[RPBE ΔSCF on r2SCAN+rVV10 geometries] bare Al(111) surface, surface Al atom (bonded to 9 Al, and to Si of the adsorbate; 0.2 Å above the adsorbate-free surface's top heavy atom) beside the adsorbed product of the step SiH4 → SiH3* + H*, areal coverage of 0.91 per square nanometer (remark: its lab check passed, but had no case like this; the product may have lower forms): Al 2p3/2 binding energy (referenced to the Fermi level, calibrated to one measured line) = 72.50 eV, Al 2p3/2 chemical shift referenced to the substrate's own Al 2p3/2 line = -0.14 eV
[r2SCAN ΔSCF on r2SCAN+rVV10 geometries] hydroxylated α-Al2O3(0001), with 5.1 terminal OH and 5.1 bridging OH per nm², surface Al atom (bonded to 4 O, and to Br of the adsorbate; 1.6 Å below the adsorbate-free surface's top heavy atom) beside reacted HBr (split into Br (on Al) and H (on O)), coverage 0.73 per nm² (remark: its lab check passed, but had no case like this; its calibration, in a metal, may not carry over; other products may be lower): Al 2p3/2 binding energy (referenced to the vacuum level of the adsorbate-free surface, calibrated to one measured line) = 80.34 eV
[PBEsol ΔSCF on r2SCAN+rVV10 geometries] pristine AlN (10-10) facet, surface Al atom (bonded to 3 N, and to O of the adsorbate; level with the adsorbate-free surface's top heavy atom) beside intact adsorbed N2O, areal coverage of 1.08 per square nanometer (remark: its lab check passed, but had no case like this; its calibration, in a metal, may not carry over): Al 2p3/2 binding energy (referenced to the vacuum level of the adsorbate-free surface, calibrated to one measured line) = 78.16 eV